TiVGe2Si2 [No. 22]
functional: r²SCAN
near-Fermi-level density of states (DOS, window half-width ≈ 0.4 eV): 0.363 states/eV per atom

Pt2Pd2GeSi [No. 8], Ni_Si center (next to 4 Pd and 4 Pt), 1 in 6
functional: PBEsol
near-Fermi-level density of states (DOS, window half-width ≈ 0.4 eV): 0.396 states/eV per atom

3R-Nb2CS2
functional: LDA
near-Fermi-level density of states (DOS, window half-width ≈ 0.4 eV): 0.292 states/eV per atom

HfZr2TiN4 [No. 123], W_Zr center, 12.5% W
functional: PW91
near-Fermi-level density of states (DOS, window half-width ≈ 0.4 eV): 0.384 states/eV per atom

Co2NiSi6 [P-3m1], Al substituting for Co, 25% Al
functional: PBEsol
near-Fermi-level density of states (DOS, window half-width ≈ 0.4 eV): 0.248 states/eV per atom

LiRh [No. 187], neutral V_Rh center, 36-atom cell
functional: LDA
remark: doubtful
near-Fermi-level density of states (DOS, window half-width ≈ 0.4 eV): 0.685 states/eV per atom

CaCu5-type YNi5
functional: revPBE
near-Fermi-level density of states (DOS, window half-width ≈ 0.4 eV): 1.076 states/eV per atom
spin polarisation in the vicinity of the Fermi level: -27.26 %
max. atomic spin moment m_s: 0.347 μB

HfZr2N3 [P-3m1], Nb substituting for Zr, 1 in 8
functional: r²SCAN
near-Fermi-level density of states (DOS, window half-width ≈ 0.4 eV): 0.328 states/eV per atom

TiB [Pnma], W substituting for Ti, 1 in 16
functional: r²SCAN
near-Fermi-level density of states (DOS, window half-width ≈ 0.4 eV): 0.450 states/eV per atom

YCu2Er [Fm-3m]
functional: PBEsol
near-Fermi-level density of states (DOS, window half-width ≈ 0.4 eV): 1.665 states/eV per atom
spin polarisation in the vicinity of the Fermi level: -62.55 %
max. atomic spin moment m_s: 2.545 μB

B2 MnV, Ag_V center, 1 in 16
functional: LDA
near-Fermi-level density of states (DOS, window half-width ≈ 0.4 eV): 0.674 states/eV per atom

NiPt7GeSi7 [No. 6]
functional: PBE
near-Fermi-level density of states (DOS, window half-width ≈ 0.4 eV): 0.271 states/eV per atom
ΔH_mix relative to Ni8GeSi7 (Pm) and Pt8GeSi7 (Pm): 1.540 meV atom⁻¹

TaSnS2 [No. 194], neutral Ta_i center, 32-atom cell
functional: r²SCAN
near-Fermi-level density of states (DOS, window half-width ≈ 0.4 eV): 0.244 states/eV per atom

δ-MoN [No. 186], Sn_Mo center (site 2 of 2), 12.5% Sn
functional: r²SCAN
near-Fermi-level density of states (DOS, window half-width ≈ 0.4 eV): 0.451 states/eV per atom

TaWMo2Se8 [No. 187], neutral W_Mo center, 36-atom cell
functional: LDA
near-Fermi-level density of states (DOS, window half-width ≈ 0.4 eV): 0.202 states/eV per atom

SrAuSi3 [No. 107], neutral Si_Au center, 25-atom cell
functional: PBEsol
near-Fermi-level density of states (DOS, window half-width ≈ 0.4 eV): 0.259 states/eV per atom

Zr2CN [No. 123]
functional: PBE
near-Fermi-level density of states (DOS, window half-width ≈ 0.4 eV): 0.241 states/eV per atom

V2Te3 [No. 148]
functional: PBE
near-Fermi-level density of states (DOS, window half-width ≈ 0.4 eV): 0.877 states/eV per atom
spin polarisation in the vicinity of the Fermi level: 78.55 %
max. atomic spin moment m_s: 2.050 μB

ScAlAs2 [No. 166], S_As center, 7.14% S
functional: rSCAN
near-Fermi-level density of states (DOS, window half-width ≈ 0.4 eV): 0.194 states/eV per atom

InAg2Sb [No. 25]
functional: r²SCAN
near-Fermi-level density of states (DOS, window half-width ≈ 0.4 eV): 0.351 states/eV per atom

ZrN [No. 63], neutral V_Zr center, under +2.25% of biaxial strain in the (10-10) plane, 32-atom cell
functional: LAK
near-Fermi-level density of states (DOS, window half-width ≈ 0.4 eV): 0.292 states/eV per atom

LaScSb [I4/mmm], neutral Sb-on-Sc antisite, 30-atom cell
functional: r²SCAN
near-Fermi-level density of states (DOS, window half-width ≈ 0.4 eV): 1.042 states/eV per atom

TiPt2PdSi4 [Pm], Sb substituting for Si (site 1 of 4), 25% Sb
functional: LDA
near-Fermi-level density of states (DOS, window half-width ≈ 0.4 eV): 0.555 states/eV per atom

Hf2ZrTa3N6 [No. 189]
functional: PBE
near-Fermi-level density of states (DOS, window half-width ≈ 0.4 eV): 0.349 states/eV per atom